low-density non-crystalline InGaZnO4 (mass density 5.24 g/cm³), Ga atom (bonded to 4 O; 3.33 Å from the defect) at an O vacancy holding one H (charge +1; as H on metal; the missing O was bonded to 1 In, 1 Ga and 1 Zn; nearest metals In at 2.1 Å, Zn at 2.4 Å, Ga at 3.3 Å, In at 3.5 Å and Zn at 3.7 Å)
functional: r2SCAN
remark: such values missed their lab check; a learned potential made the glass; includes a lasting rearrangement of the glass
C_Q(⁷¹Ga): 14.7 MHz
EFG asymmetry parameter η: 0.58